Ru2 Sn1 Ta1 in I4/mmm | r2SCAN meta-GGA | states at the Fermi level: 0.34 per eV per atom
Mo2 O11 Ta2 in R-3m | r2SCAN+rVV10 | quadrupole coupling size (Mo): 0.798 MHz | highest NQR line (Mo): 0.239 MHz
Ag1 Sc1 Se3 Sn1 in Pnma | r2SCAN+rVV10 shifted to the HSE06 gap | refractive index at 589 nm (along a): 3.86 | refractive index at 589 nm (along b): 4.57 | refractive index at 589 nm (along c): 5.21
Ir2 O1 Sc6 in P21/c | r2SCAN meta-GGA | formation energy: -1.29 eV per atom